{"compound": "amorphous InGaZnO₄ with a low mass density of 5.24 g cm⁻³", "system": "In atom (with a share of the trapped electrons; neighbours O at 2.10, 2.12, 2.16 and 2.27 Å; nearest metal In at 2.67 Å; 4.92 Å from the defect) at interstitial H (charge -1; as a hydroxyl; nearest metals Ga at 2.6 Å, In at 2.7 Å, In at 2.7 Å, In at 2.9 Å and Zn at 3.0 Å)", "method": "r²SCAN", "remark": "a learned potential made the glass; metals trap two of the electrons, and in HSE06 such forms are almost never as stable as charge +1; includes a lasting rearrangement of the glass", "increase in s-electron count within the atomic sphere relative to the same atom without the defect": 0.07}